DFT results

Compound	Symmetry	Method	Remark	Result	observed
Cmcm Zr3AlN(001) on Pmc21 AlGaN2(010) [wurtzite (10-10)]	-	r2SCAN+rVV10	this method failed a lab check: work of separation	ideal work of separation (W_sep) 2.56 J m-2	-
Au (100) contact to BP (100)	-	r2SCAN+rVV10 with HSE06 band edges	this method failed a lab check: a barrier's change between two metals on one substrate	electron Schottky barrier 1.16 eV; hole Schottky barrier 0.791 eV	Au on BP: Schottky barrier for holes 0.87 eV (300 K, p-type)
NaBr (100) deposited on La2O2S (01-11), coincidence cell 2	-	r2SCAN+rVV10	-	ideal work of separation (W_sep) 0.294 J m-2; shortest distance across the interface 2.39 Å; interfacial dipole energy 0.0850 eV	-
tetragonal GeO2 (100)/SnO2 (110) heterointerface	-	r2SCAN+rVV10 with HSE06 band edges	-	hole barrier from GeO2 into SnO2 0.128 eV; electron barrier from SnO2 into GeO2 1.03 eV	-
RbF (100) deposited on As2Te3 (001), coincidence cell 2	-	r2SCAN+rVV10	-	ideal work of separation (W_sep) 0.197 J m-2; shortest distance across the interface 3.03 Å; interfacial dipole energy -0.353 eV	-
Zr5Te4 (100) deposited on SrS (100), coincidence cell 2	-	r2SCAN+rVV10	this method failed a lab check: work of separation	ideal work of separation (W_sep) 0.250 J m-2	-
ScAlO3 (001) deposited on CaGeN2 (100)	-	r2SCAN+rVV10	-	ideal work of separation (W_sep) 3.05 J m-2; shortest distance across the interface 1.90 Å; interfacial dipole energy 1.01 eV	-
rhombohedral Hf3B4C	R-3m, no. 166	r2SCAN+rVV10	-	volume per atom 10.5 Å³ per atom	-
Ga (100) deposited on hexagonal BN (0001), coincidence cell 2	-	r2SCAN+rVV10	this method failed a lab check: work of separation	ideal work of separation (W_sep) 0.360 J m-2	-
LaSb (100) deposited on SnO2 (100), coincidence cell 2	-	r2SCAN+rVV10	-	shortest distance across the interface 2.41 Å; interfacial dipole energy -2.07 eV	-
Dy deposited on InGaP2 (110)	-	r2SCAN with HSE06 band edges	this method failed a lab check: a barrier's change between two contacts on one III–V crystal; this method failed a lab check: a barrier's change between two nitrides or other such compounds on Si or Ge; 4f levels left out	electron Schottky barrier 1.10 eV; hole Schottky barrier 0.637 eV	-
CuGaS2 (110)/rhombohedral LaAlO3 (11-20) heterointerface	-	r2SCAN+rVV10 with HSE06 band edges	-	hole barrier from CuGaS2 into LaAlO3 2.81 eV; electron barrier from LaAlO3 into CuGaS2 -0.251 eV	-
HfSe2 on MoSeTe	-	HSE06 with r2SCAN's spin-orbit shift	unreliable, as it has next to no gap	calculated energy gap of MoSeTe 1.59 eV; calculated energy gap of HfSe2 1.13 eV	-
interface of PbZr0.5Ti0.5O3 with CaHf0.5Sn0.5O3 on a (001) YLuO3 substrate	-	a dielectric-dependent hybrid+SOC	-	hole barrier from PbZr0.5Ti0.5O3 into CaHf0.5Sn0.5O3 1.54 eV; calculated energy gap of PbZr0.5Ti0.5O3 3.16 eV; calculated energy gap of CaHf0.5Sn0.5O3 6.49 eV	-
ZB GaAs	-	G0W0@r2SCAN (with r2SCAN's spin-orbit coupling added)	-	calculated energy of the minimum direct gap above Eg in G₀W₀ with SO coupling 0.00 eV	-
I41/a CaWO4(101) on Pmc21 ScAlN2(010) [wurtzite (10-10)]	-	r2SCAN+rVV10 with HSE06 band edges	-	hole barrier from CaWO4 into ScAlN2 -3.34 eV; electron barrier from ScAlN2 into CaWO4 -1.97 eV	-